Calculated properties

crystal  system  method  remark  result
a-Ga-Zn-O (Ga:Zn = 1:2) containing an H_i defect  q = +1, hydroxyl, r(O–Ga) = 1.89 Å, r(O–Zn) = 2.03 Å, r(H···O) = 1.72 Å for the next-nearest O  r²SCAN  a learned potential made the glass; this method's wavenumbers just missed their lab check  harmonic O-H stretch wavenumber 3055 cm-1; O-H bond length 0.999 Å; Bader charge of H 0.62 e
pristine Si(100) in the p(2×2) buckled-dimer reconstruction after an uptake of 5.1 Cl atoms nm⁻²  recoil ejection of SiCl from the surface, single trajectory, recoil energy 9.406 eV, whole SiCl group kicked along the outward surface normal, 3 Si–Si bonds to the surface, group's Si atom 1.94 Å below the topmost atom, 1.18 nm² cell, 0 K  r²SCAN molecular dynamics  -  greatest force pulling the SiCl back 4.67 eV/Å; rise of the SiCl at the greatest force 1.09 Å; angle of its flight from the normal (as the SiCl comes clear) 24 degrees; kinetic energy of its lateral motion (as the SiCl comes clear) 0.13 eV; kinetic energy of its rotation and vibration (as the SiCl comes clear) 0.55 eV; kinetic energy of the slab (as the SiCl comes clear) 0.91 eV
P_Pd in the outermost atomic layer of Pd(100)  -  BEEF-vdW on rescaled rev-vdW-DF2 geometries  the same calculation in rev-vdW-DF2 missed its lab check on pure metals  substitution energy (P taken from gaseous PH3 minus 3/2 H2, Pd returned to solid Pd) -1.83 eV; segregation energy (from the like site 3.9 Å deep, negative if this site is favored) -0.77 eV
pair of neutral Mg and Cd atoms in vacuum  μ < 0 if Cd is δ−, lowest-energy electronic solution found  scalar-relativistic r²SCAN  -  dipole moment (0.2 Å apart) -0.68 D; dipole moment (0.25 Å apart) -1.56 D; dipole moment (0.3 Å apart) -2.36 D; dipole moment (0.35 Å apart) -2.32 D; dipole moment (0.4 Å apart) -0.09 D; dipole moment (0.45 Å apart) 0.27 D